First-principles data

| Compound | Symmetry | Case | Functional | E_surf [J/m^2] |
|---|---|---|---|---|
| ZrMnN2 | Pnma, no. 62 | (101) slab | r²SCAN | 1.59 |